Calculated properties

Crystal; Symmetry; Case; Method; Defect formation energy [eV]
Al2O3; R3m; neutral Al-site vacancy (5-fold site), O-rich case, periodic cell with 35 atoms; DFT (PBEsol); 3.82
InGaAs2; P3m1; neutral As-site vacancy (next to 4 In), 32-atom host supercell, chemical potentials taken from the elemental phases; DFT (PBE); 2.08
ScAlGa6O12; P1; neutral O-site vacancy (site 11 of 12), 40-atom host supercell, chemical potentials taken from the elemental phases; DFT (PBE); 4.28
A15 Zr3Sn; -; neutral Sn-on-Zr antisite, Sn-rich case, periodic cell with 32 atoms; DFT (PBEsol); -0.87
K4NaCl5; C2/m; neutral K vacancy (site 2 of 2), 30-atom cell, from the pure elements; PET-OMat-S (machine-learned potential); 3.63
rutile-type ZrO2; -; neutral interstitial O, O-rich case, periodic cell with 24 atoms; DFT (PBEsol); 1.09
Pb3Si2C; I-4m2; neutral Si vacancy, 30-atom cell, from the pure elements; DFT-LDA; -0.70
blue gold (AuIn2); -; neutral interstitial H atom, In-rich case, periodic cell with 24 atoms; MACE-MPA-0 (machine-learned potential); 0.76